We ran PBE+D3(BJ) on Cd1 Cl8 Li5 Na1 (Immm, No. 71) and found that its mean electron mass is 0.50 electron masses.